DFT results

the gas-phase reaction AlH2(MeCp) → AlH + cyclo[C(CH3)CHCH2CHCH] | r2SCAN+rVV10//PBE0-D3(BJ) (remark: the same calculation in ωB97M-V missed its lab check on main-group barriers; the saddle lies below the separated products; a bond opens before this saddle, over an unknown barrier) | activation enthalpy at 298 K (one step): 195.6 kJ/mol
gaseous Mo(NMe2), name: (dimethylamido)molybdenum | binary-encounter-Bethe (BEB) theory on Hartree-Fock orbitals with an ωB97M-V threshold (remark: not checked against measurements; Hartree-Fock's electronic state may differ from DFT's) | electron-impact ionization rate coefficient (Maxwellian electrons, kT = 2 eV): 1.8e-15 m³/s | electron-impact ionization rate coefficient (Maxwellian electrons, kT = 3 eV): 7.8e-15 m³/s | electron-impact ionization rate coefficient (Maxwellian electrons, kT = 5 eV): 3.3e-14 m³/s | electron-impact ionization rate coefficient (Maxwellian electrons, kT = 10 eV): 1.2e-13 m³/s
electron-impact dissociative attachment of CH3CHF2 gas forming CHF2CH2 and H⁻, parent molecule: 1,1-difluoroethane | r2SCAN-D4//ωB97X-D3(BJ) (remark: not checked against measurements) | thermochemical threshold energy at 0 K: 3.55 eV
gaseous SiMe3(CH2Ph)⁺, doublet, cation of: (benzyl)trimethylsilane | ωB97X-D3(BJ) | highest Hirshfeld spin population on one methyl ligand: 0.03 | Hirshfeld spin population on the benzyl ligand: 0.86
cubic diindium trioxide, H–N defect pair (H_i–N_O), charge +1, spin 1/2, about C1 symmetry, nucleus: O with 4 In at 2.12 to 2.23 Å, 2.89 Å from the atom with the most spin | r2SCAN on HSE06 geometries (remark: this charge is never the stable one) | net spin on the atom (in its Voronoi cell): 0.043 electrons
C-for-Te substitution in a freestanding 2H-phase WTe2 monolayer | HSE06 hybrid DFT (remark: such values missed their lab check) | transition level above valence band (0/-1): 1.04 eV | transition level below conduction band (0/-1): 0.48 eV | transition level relative to the vacuum level (0/-1): -3.95 eV
wurtzite gallium mononitride in P63mc, #186, vacancy–Si defect pair (VGa–SiGa), charge -1, spin 1/2, about C1 symmetry, nucleus: Ga with 4 N at 1.92 to 1.96 Å, 1.92 Å from the atom with the most spin, the higher in isotropic coupling's size of 2 such | DD-PBE0 on HSE06 geometries (remark: the isotropic part lacks core polarization) | isotropic ⁶⁹Ga hyperfine coupling a: -97.1 MHz | axial ⁶⁹Ga hyperfine coupling b (A∥ = a + 2b): 0.97 MHz
clean CoSi2(111) with the surface stacking sequence Si/Co/Si, surface Si atom (bonded to 3 Co and Si, and to O of the adsorbate; 0.1 Å above the adsorbate-free surface's top heavy atom) beside intact adsorbed Co(CO)3(NO), at a coverage of 0.91/nm² | r2SCAN on r2SCAN+rVV10 geometries (remark: at best metastable, as a reacted form is lower) | Bader charge of Si (ground state): 1.09 e | Bader charge of Si (with the core hole, counting its charge): 0.32 e
the reaction Ru(acac)2* + O* → Ru(CH3C(O)CHC(CH2)O)(acac)* + OH* on Ru(10-15), acac: acetylacetonate | rev-vdW-DF2 (remark: this method puts whole depositions too far uphill) | reaction energy (each species adsorbed separately): -0.31 eV
amorphous HfO2 with 6.7 OH/nm², reaction O-H* + Ru(EtCp)(dmpd) → O-Ru(dmpd)* + EtCpH (Ru(EtCp)(dmpd) = (2,4-dimethylpentadienyl)(ethylcyclopentadienyl)ruthenium), at a gas pressure of 10 Pa, in a 1.19 nm² simulation cell | transition-state theory on rev-vdW-DF2//r2SCAN+rVV10 (remark: this method missed its lab check on sticking probabilities; crowded by its periodic images; one patch of a glass that a learned potential made; with estimated vibrations) | log10 of the net rate per site in s⁻¹, ignoring competing reactions (150 °C): -12.4 | log10 of the net rate per site in s⁻¹, ignoring competing reactions (250 °C): -10.4 | log10 of the net rate per site in s⁻¹, ignoring competing reactions (350 °C): -9.1 | log10 of the net rate per site in s⁻¹, ignoring competing reactions (450 °C): -8.1
La4C2Cl5 in Immm, #71, r²SCAN geometry, a < b < c setting | PBEsol + Boltzmann transport with a constant relaxation time (remark: the same calculation in r2SCAN missed its lab check on Hall coefficients for a constant mean free path; without dispersion, so weakly bound layers or chains may lie too far apart; a component's sign depends on the scattering that is assumed; may not be converged; so anisotropic that a polycrystal's value can lie far from the mean; numerically unsure, as it hardly conducts in one direction) | ordinary weak-field Hall coefficient at 295 K (negative if electron-like) (field along a): -29.5 ×10⁻¹⁰ m³/C | ordinary weak-field Hall coefficient at 295 K (negative if electron-like) (field along b): -21.8 ×10⁻¹⁰ m³/C | ordinary weak-field Hall coefficient at 295 K (negative if electron-like) (field along c): -20.4 ×10⁻¹⁰ m³/C | ordinary weak-field Hall coefficient at 295 K (negative if electron-like) (averaged over directions): -23.9 ×10⁻¹⁰ m³/C
[In(C6H4O2)(OH)(H2O)3] species in an aqueous medium, octahedral, singlet, ligand bound by 2 phenolic O; ligand, in any protonation state: catecholate | B3LYP-D4/C-PCM with 12 explicit outer waters | mean bond length from In to the ligand's phenolic O: 2.161 Å | mean bond length from In to hydroxide: 2.104 Å | mean bond length from In to water: 2.264 Å | number of hydrogen bonds donated to the outer waters: 7 | number of hydrogen bonds accepted from the outer waters: 6